Simulation summary

According to r2SCAN+rVV10, the band of the antisymmetric N-H stretch of hydrogen-bonded NH2 bonded to N (mixed with the N-H stretch of NH bonded to Mo and N; one mode per cell) at the reacting site after the step N-MoF5* + N2H4 → N-MoF4(NHNH2)* + HF (earlier: MoF6 binds at N-H and loses F as HF; one surface proton had also moved) on NH₂/NH-terminated β-Si₃N₄(0001) (6.0 NH₂ nm⁻², 6.0 NH nm⁻²) (1.5 nm² cell) (remark: such values missed their lab check in r2SCAN+rVV10; the product may have lower forms; rough for a hydrogen-bonded group) has an anharmonic wavenumber (Morse estimate) of 3354 cm-1.